* (2,4-dimethylpentadienyl)(ethylcyclopentadienyl)ruthenium adsorbed on bare Ru(0001), coverage 0.99 per nm², intact: rev-vdW-DF2 (remark: the same calculation in r2SCAN+rVV10 missed its lab check; partly dissociated, with a bond stretched by over 18%) binding energy to the surface (negative if bound) -2.31 eV
* MgCp2 adsorbed on fluorinated monoclinic HfO2(-111), with 18.3 F per nm², coverage 0.76 per nm², intact: RPBE-D3//r2SCAN+rVV10 (remark: not checked against measurements; partly dissociated, with a bond stretched by over 18%; the surface is metastable, as it has a lower form; a bond of the surface opens) binding energy to the surface (negative if bound) -1.24 eV